{"compound": "Mo3S5Te", "space_group": "#156", "method": "SevenNet-0 (machine-learned potential)", "remark": "doubtful: it includes the strain energy of another functional's geometry", "energy of formation [eV/atom]": -0.73}
{"compound": "ZrGe2O6", "space_group": "#8", "method": "OFR2", "energy of formation [eV/atom]": -2.26}